DFT results

At the HSE06 on r2SCAN geometries (VASP) level, interstitial Ag atom at a coherent twin interface on the (111) plane of Si in Fd-3m (+1 charge state, referenced to its preferred site in the bulk) (remark: not checked against measurements) shows a site energy (0.0 Å from the fault's middle, beside 6 Si) of -0.241 eV. According to r2SCAN with semicore states, an O atom (bonded to 3 Ga at 1.82 to 1.97 Å) in Ga2O3 in the amorphous phase (quenched sample no. 1, free of defects) (remark: such values missed their lab check; a learned potential made the glass) has a quadrupole coupling C_Q of ¹⁷O of 5.28 MHz.